DFT results

* monoclinic CoAgAl$_{5}$ (space group #8): r2SCAN meta-GGA net magnetic moment 0.12 μB/atom
* monoclinic Ni$_{2}$PtF$_{8}$ (space group #12), (100)-oriented surface, thickness t = 9.2 Å: HSE06 hybrid DFT (remark: not the ground state) net magnetic moment 0.36 μB/atom
* cubic TiFe$_{2}$Rh (space group #216): WC net magnetic moment 1.19 μB/atom
* tetragonal HfFe$_{4}$Ge$_{2}$ (space group #136), (100)-oriented surface, thickness t = 3.5 Å: GGA-PBEsol net magnetic moment 0.90 μB/atom
* cubic Tl$_{2}$ReCl$_{6}$ (space group #225), (111)-oriented surface, thickness t = 16.9 Å: GGA-PBEsol (remark: not the ground state) net magnetic moment 0.33 μB/atom
* monoclinic CoPdNi (space group #12), (100)-oriented surface, thickness t = 15.9 Å: r2SCAN meta-GGA net magnetic moment 1.04 μB/atom
* Co5Ni2, (001) film, about 11 Å thick ({210} on the underlying cubic axes), with Cu for the outermost Co: HSE06 hybrid DFT (remark: doubtful: the run may have ended in a false, metastable or unconverged electronic or spin state) net magnetic moment 1.32 μB/atom
* hexagonal CoPt$_{2}$ (space group #189), (10$\bar{1}$0)-oriented surface, thickness t = 12.6 Å: HISS net magnetic moment 1.01 μB/atom
* orthorhombic MgZnV$_{2}$O$_{6}$ (space group #38): LDA+U net magnetic moment 0.20 μB/atom
* Co4NiCu2 (space group R3m), (11-20) surface, 3.7 Å film: r²SCAN+rVV10 net magnetic moment 1.25 μB/atom
* tetragonal PtNi$_{8}$ (space group #139): GGA-PBEsol net magnetic moment 0.62 μB/atom
* monoclinic Fe$_{5}$Ga (space group #12), (100)-oriented surface, thickness t = 6.9 Å: GGA-PBEsol net magnetic moment 1.98 μB/atom